{"compound": "Sr4Te3", "space_group": "R-3m", "method": "r2SCAN", "formation energy from the elements [eV per atom]": -1.70}